Computed values

Within r²SCANh, LiNiSbO4 (Imma, No. 74) is found to have a r²SCANh bandgap E<sub>g</sub> of 2.73 eV and an E<sub>g</sub>,dir − E<sub>g</sub> (r2SCANh) of 0.00 eV. Within HSE06, Sn<sub>2</sub>MgO<sub>5</sub> (Cmcm) is found to have a calculated minimum direct band gap of 3.84 eV, a ρ of 5.49 g/cm³ and a decomposition energy ΔE<sub>d</sub> (compound minus competing phases) of 46 meV per atom.